MgZn3Hg2S2Se4 [Cm, no. 8] was studied in GLLB-SC, where its hole mass (harmonic mean over directions) equals 0.304 m_e.
ZrRhAl [P-62m, no. 189] was studied in DFT (LDA) (remark: doubtful: it includes the strain energy of another functional's geometry), where its formation energy equals -0.88 eV/atom.
Within rSCAN, SnHg3S4 [P-43m, no. 215] (remark: doubtful: it includes the strain energy of another functional's geometry) is found to have a formation energy of -0.22 eV/atom.
Within DFT-r2SCAN, GeSnPAs [I212121, no. 24] is found to have a density of states within about 0.2 eV of the Fermi level of 0.266 states/eV per atom.
Nb3Ni2 [P63/mmc] (on the lattice of Nb3Pt2) was studied in DFT (LDA), where its density of states within about 0.2 eV of the Fermi level equals 1.453 states/eV per atom.
Zr2Rh4NiPd [Cmmm, no. 65] was studied in DFT-r2SCAN, where its formation energy equals -0.69 eV/atom.
BaSn2O3 [C2/c, no. 15] was studied in DD-RSH-CAM, where its calculated band gap equals 2.04 eV.
Co7Pd2 [P-31m, no. 162] was studied in PET-OMat-S (machine-learned potential), where its volume equals 12.0 Å³/atom.
Within vdW-DF-C09, Pb2MnNSb [P4/mmm, no. 123] (remark: not the ground state) is found to have a calculated band gap of 0.00 eV.
Sn5Ge2Si3 [R3m, no. 160] was studied in DFT-PBEsol, where its volume equals 27.6 Å³/atom.
Within DFT-PBEsol, Sc3InGaN5 [Imm2, no. 44] (-4.5% biaxial strain parallel to (001), zero out-of-plane strain) is found to have a calculated smallest direct gap of 0.699 eV.
Within PET-OMat-S (machine-learned potential), AuAgS4 [P2/c, no. 13] (+3% biaxial strain parallel to (001)) is found to have an energy relative to the unstrained cell of 6.030 meV/atom and a mean in-plane stress, positive in tension of 1.434 GPa.
LiIrGe2O6 [R3, no. 146] was studied in AM05, where its calculated band gap equals 0.38 eV.
YGaCl6 [R-3, no. 148] (with the lattice vectors of BiGaCl6) was studied in DD-r²SCANH, where its calculated smallest direct gap equals 5.788 eV.
Within DFT-PBEsol, V2Nb3MoC4 [P3m1, no. 156] is found to have a density of states within about 0.2 eV of the Fermi level of 0.810 states/eV per atom, a spin polarisation near the Fermi level of -1.88 % and a largest spin moment on one atom of 0.193 μB.
Within DD-r²SCANH, C6H4BrAsO2 [P1] (at 2 GPa) is found to have a calculated smallest direct gap of 4.580 eV.